DFT results

Cu (Fm-3m), Ni-H pair (Ni on Cu's site and interstitial H), 108-site supercell, 1.64 Å apart, sharing 4 host neighbours, H beside 5 Cu / r²SCAN / local magnetic moment on Ni: 0.00 Bohr magnetons / local magnetic moment on H: 0.00 Bohr magnetons
ordered Hf$_{0.5}$Zr$_{0.5}$O$_2$ (#7), Ag incorporated on the Hf sublattice ($\mathrm{Ag_{Hf}}$), spin magnetic moments of 1 and 0 μB in charge states -2 and -3, respectively / HSE (remark: such values missed their lab check) / 0 K emission peak width (FWHM) for capture of a CBM electron by the -2 charge state: 0.57 eV
clean monoclinic HfO$_2$($\bar{1}$11) surface, surface O atom (bonded to 2 Hf, and to Si of the adsorbate; 0.1 Å above the adsorbate-free surface's top heavy atom) beside reacted SiMe2Cl2 (split into C2H6ClSi (on Hf and O) and Cl (on Hf)), surface concentration Γ = 0.76 nm⁻² / PBEsol ΔSCF on r2SCAN+rVV10 geometries (remark: its lab check passed, but had no case like this; other products may be lower) / O 1s binding energy (referenced to the vacuum level of the adsorbate-free surface, calibrated to one measured line): 536.61 eV / O 1s binding energy shift relative to the substrate peak: 0.96 eV
amorphous indium zinc oxide with an atomic In:Zn ratio of 5:1, In atom (bonded to 5 O at 2.07 to 2.23 Å), melt-quench model no. 5, without defects / LAK on r2SCAN geometries (remark: such values missed their lab check, which had only other elements; a learned potential made the glass) / QCC C_Q for In-115: -147 MHz